Simulation summary

## AuCdSb (F-43m), neutral Sb vacancy, 24-atom cell
GGA-PBEsol results
mean density of states in a window of roughly ±0.4 eV centred on EF: 0.339 states/eV per atom

## WMoCuAl5 (P4/mmm), palladium replacing copper, sublattice concentration 1/4
GGA-PBE results
mean density of states in a window of roughly ±0.4 eV centred on EF: 0.268 states/eV per atom

## Ni3Te4 (C2/m)
GGA-PBE results
mean density of states in a window of roughly ±0.4 eV centred on EF: 0.587 states/eV per atom

## layered LiTiO2 (R-3m)
r²SCAN results
mean density of states in a window of roughly ±0.4 eV centred on EF: 0.422 states/eV per atom

## ZrTa3C4 (Pm-3m), silicon replacing carbon (next to 4 Ta and 2 Zr), sublattice concentration 1/16
DFT-LDA results
mean density of states in a window of roughly ±0.4 eV centred on EF: 0.321 states/eV per atom

## Ti2Pt3Se10 (P-3m1), Al substituting for Pt (site 1 of 2), 11.1% Al
GFN1-xTB (tight binding) results
mean density of states in a window of roughly ±0.4 eV centred on EF: 0.802 states/eV per atom

## TaNbW2Se8 (Pmm2), neutral vacant selenium site (site 1 of 4), calculated in a cell of 24 atoms
rev-vdW-DF2 results
mean density of states in a window of roughly ±0.4 eV centred on EF: 0.240 states/eV per atom

## CsRb (P4/mmm), neutral Rb vacancy, 32-atom cell
GGA-PBE results
mean density of states in a window of roughly ±0.4 eV centred on EF: 1.031 states/eV per atom

## Ta2VN3 (P3), titanium replacing tantalum (site 2 of 4), doped with 25% titanium
GGA-PBE results
mean density of states in a window of roughly ±0.4 eV centred on EF: 0.183 states/eV per atom

## TaFe2 (P63/mmc)
RPBE results
remark: doubtful
mean density of states in a window of roughly ±0.4 eV centred on EF: 1.208 states/eV per atom
spin polarization ratio near the Fermi energy: 1.45 %
highest spin magnetic moment among all atomic sites: 0.962 Bohr magnetons

## Ti3C2Si (P63/mmc), neutral vacant carbon site, calculated in a cell of 48 atoms
DFT-LDA results
mean density of states in a window of roughly ±0.4 eV centred on EF: 0.345 states/eV per atom

## HfTiSi4 (Pm)
DFT-LDA results
mean density of states in a window of roughly ±0.4 eV centred on EF: 0.294 states/eV per atom

## Ti3Ir3GeSi2 (P3), neutral vacant silicon site (next to 6 Ir and 3 Ti), calculated in a cell of 27 atoms
GGA-PBEsol results
mean density of states in a window of roughly ±0.4 eV centred on EF: 0.583 states/eV per atom

## WMo7N8 (Cm), neutral vacant molybdenum site (site 3 of 5), calculated in a cell of 32 atoms
GGA-PBE results
mean density of states in a window of roughly ±0.4 eV centred on EF: 0.455 states/eV per atom

## CuO (P42/mmc), neutral vacant copper site, calculated in a cell of 32 atoms
GGA-PBE results
mean density of states in a window of roughly ±0.4 eV centred on EF: 0.547 states/eV per atom

## Sr3CdIrO6 (R-3c)
r²SCAN results
remark: doubtful
mean density of states in a window of roughly ±0.4 eV centred on EF: 0.294 states/eV per atom
spin polarization ratio near the Fermi energy: -71.12 %

## SnGeSi (P3m1), Al substituting for Sn (next to 4 Ge), 1 in 8
DFT-LDA results
mean density of states in a window of roughly ±0.4 eV centred on EF: 0.151 states/eV per atom

## Ta2Si3C5 (I-4m2), nitrogen replacing carbon (site 2 of 3), doped with 20% nitrogen
GGA-PBEsol results
mean density of states in a window of roughly ±0.4 eV centred on EF: 0.482 states/eV per atom

## EuGe2-type CaSi2 (P-3m1), In substituting for Si, 1 in 18
GGA-PBE results
mean density of states in a window of roughly ±0.4 eV centred on EF: 0.188 states/eV per atom

## Ta2W2Mo (I4mm), Nb substituting for Ta (next to 4 Mo, 5 Ta and 5 W), under +3% of biaxial strain in the (001) plane, 25% Nb
GGA-PBE results
mean density of states in a window of roughly ±0.4 eV centred on EF: 0.596 states/eV per atom

## Si2CGe (R3m), neutral germanium-on-silicon antisite (next to 4 C), calculated in a cell of 32 atoms
GFN1-xTB (tight binding) results
mean density of states in a window of roughly ±0.4 eV centred on EF: 0.126 states/eV per atom

## In (P63/mmc), substitutional tin dopant (site 2 of 2), doped with 25% tin
PBE+D3(BJ) results
mean density of states in a window of roughly ±0.4 eV centred on EF: 0.461 states/eV per atom

## TaMoSe4, As substituting for Se (next to 1 Mo and 2 Ta) in a sheet, 1 in 24
optB88-vdW results
mean density of states in a window of roughly ±0.4 eV centred on EF: 0.518 states/eV per atom

## WN (10-10) (P63mc), 5.1-Å-thick slab
r²SCAN results
mean density of states in a window of roughly ±0.4 eV centred on EF: 0.750 states/eV per atom

## Ti2SiGe (P-6m2), neutral interstitial carbon, calculated in a cell of 36 atoms
GGA-PBEsol results
mean density of states in a window of roughly ±0.4 eV centred on EF: 0.611 states/eV per atom

## SrSi2 (P-3m1), arsenic replacing silicon, sublattice concentration 1/18
GGA-PBE results
mean density of states in a window of roughly ±0.4 eV centred on EF: 0.262 states/eV per atom

## WP (P-6m2), neutral vacant tungsten site, calculated in a cell of 36 atoms
GGA-PBEsol results
mean density of states in a window of roughly ±0.4 eV centred on EF: 0.390 states/eV per atom

## A15 Nb3Pb (Pm-3n)
rev-vdW-DF2 results
mean density of states in a window of roughly ±0.4 eV centred on EF: 1.231 states/eV per atom

## SnSi4C3Ge2 (Cm), neutral carbon-on-germanium antisite (3-fold site), calculated in a cell of 30 atoms
GGA-PBEsol results
mean density of states in a window of roughly ±0.4 eV centred on EF: 0.119 states/eV per atom

## Al3Ag (Pm-3m)
r²SCAN results
mean density of states in a window of roughly ±0.4 eV centred on EF: 0.334 states/eV per atom

## HfZrTi2Se8 (P3m1), phosphorus replacing selenium (site 5 of 8), doped with 12.5% phosphorus
MS2 results
mean density of states in a window of roughly ±0.4 eV centred on EF: 0.243 states/eV per atom

## ScTi3N4 (Pm-3m), indium replacing titanium, sublattice concentration 1/12
GGA-PBE results
mean density of states in a window of roughly ±0.4 eV centred on EF: 0.375 states/eV per atom